Compound  Symmetry  Method  Result
Na₆HgBi₅  No. 65  r²SCAN+rVV10  bulk modulus 31 GPa
YAgW₂O₈  No. 12  r²SCAN+rVV10  G-modulus 45 GPa; Young's modulus of elasticity 120 GPa
Zr₄GaC₃  No. 194  r2SCAN meta-GGA  heat of formation -0.9 eV per atom
YNi₃Sn₂  No. 189  r2SCAN meta-GGA  computed band gap 0.0 eV